Simulation summary

formula; space group; system; theory; remark; result
W; Im-3m; free-standing 1.19 nm diameter [111] nanowire, 19 atoms per repeat, 300 K, current along the wire; r²SCAN; not checked against measurements; "conductance in the ballistic limit (Fermi energy shifted by -0.2 eV) 16.4 G₀; conductance in the ballistic limit (Fermi energy shifted by -0.1 eV) 16.2 G₀; conductance in the ballistic limit (Fermi energy shifted by +0.1 eV) 15.5 G₀; conductance in the ballistic limit (Fermi energy shifted by +0.2 eV) 13.7 G₀"
surface reaction RhH(PF3)2(ads) + H(ads) → Rh(PF3)2(ads) + H2(ads) on Al/Rh-terminated RhAl(110); -; -; rev-vdW-DF2; "this method missed its lab check; a much lower path may exist; only an estimate, as no saddle converged"; ΔE‡ from the separately adsorbed reactants 1.64 eV